First-principles data

VMoN (space group P4/nmm); SevenNet-0 (machine-learned potential) (remark: without LO-TO splitting); highest optical phonon frequency at Γ 399 cm-1
La3FeSn (space group P4mm); r²SCAN+rVV10; density of states N(E) averaged over approximately EF ± 0.2 eV 0.499 states/eV per atom